Calculated properties

r2SCAN meta-GGA gives Hf_Ti at the (0001) I2 stacking fault in Ti (titanium) [P6$_3$/mmc] a d$_{min}$(Hf–X) at the site nearest the fault plane, X = any neighboring atom of 2.932 Å, a nearest-neighbor distance of Hf far from the fault of 2.922 Å and a V$_{rel}$ (far from the fault) of 5.1 Å3.
r2SCAN meta-GGA predicts that Hf dopant on the Ge lattice site at the Shockley partial with 30° between its line and Burgers vector in Ge (germanium) [Fd$\bar{3}$m] (Burgers vector 1/6⟨112⟩, line along ⟨110⟩, glide plane (111), core structure: glide set, with its core atoms paired along the line, one defect per 16.1 Å of line) has a d$_{NN}$(Hf) at the dislocation core, q = 0 of 2.58 Å, a Löwdin atomic charge of Hf at the dislocation core (defect charge state 0) of 0.58 e, a separation between the most favourable binding site and the centre of the dislocation core in charge state 0 of 1.5 Å and an excess Voronoi volume of its most stable site in the clean dislocation core, for charge state 0 of 1.7 %.
DFT (PBEsol) predicts that Hf on Cu's site at the 1/2⟨110⟩ edge dislocation in Cu [Fm-3m] (Burgers vector 1/2⟨110⟩, line along ⟨112⟩, glide plane (111), one defect per 8.7 Å of line) has a shortest interatomic distance to Hf in the bulk crystal of 2.6 Å and a Löwdin partial charge of Hf in bulk material of -0.68 e.
DFT (PBEsol) gives Hf_Ta at the 1/2⟨111⟩ edge dislocation in Ta (elemental tantalum) [Im$\bar{3}$m] (Burgers vector 1/2⟨111⟩, line along ⟨112⟩, glide plane (110), one defect per 8.0 Å of line) a shortest interatomic distance to Hf at the core of 2.87 Å, a Löwdin Q(Hf), core site of 0.03 e, a distance of the lowest-energy site from the dislocation core centre of 1.9 Å and an excess Voronoi volume of its most stable site in the clean dislocation core of 11.4 %.
RPBE gives Hf_Co at a basal <a>-type edge dislocation in Co (cobalt metal) [P6$_3$/mmc] (Burgers vector 1/3⟨11-20⟩, line along ⟨1-100⟩, glide plane (0001), one defect per 8.7 Å of line) a shortest interatomic distance to Hf in the bulk crystal of 2.61 Å, a Löwdin partial charge of Hf in bulk material of -0.35 e and a m$_{Hirshfeld}$(Hf) in the bulk of 0.39 μ_B.
DFT (PBEsol) predicts that Hf_Ru at a basal <a>-type edge dislocation in Ru (elemental ruthenium) [P6$_3$/mmc] (Burgers vector 1/3⟨11-20⟩, line along ⟨1-100⟩, glide plane (0001), one defect per 9.3 Å of line) has a shortest interatomic distance to Hf at the core of 2.57 Å, a Löwdin Q(Hf), core site of 0.09 e, a distance of the lowest-energy site from the dislocation core centre of 1.8 Å and an excess Voronoi volume of its most stable site in the clean dislocation core of 8.9 %.
DFT (PBEsol) predicts that Hf_Mo at a ⟨100⟩-type edge dislocation in Mo (molybdenum) [Im$\bar{3}$m] (Burgers vector ⟨100⟩, line along ⟨011⟩, glide plane (011), one defect per 8.9 Å of line) has a shortest interatomic distance to Hf at the core of 2.6 Å, a Löwdin Q(Hf), core site of 0.05 e, a distance of the lowest-energy site from the dislocation core centre of 1.3 Å and an excess Voronoi volume of its most stable site in the clean dislocation core of 23.7 %.